First-principles data

* C8H6O6Pb (P-1, triclinic): r²SCAN+rVV10 number of electrons in occupied 6s states per Pb atom 1.9, normalized first moment of the occupied Pb 6s projected density of states about the VBM -5.46 eV, number of electrons in occupied 6p states per Pb atom 0.9, normalized first moment of the occupied Pb 6p projected density of states about the VBM -3.60 eV, number of electrons in occupied 1s states per H atom 0.5, normalized first moment of the occupied H 1s projected density of states about the VBM -6.59 eV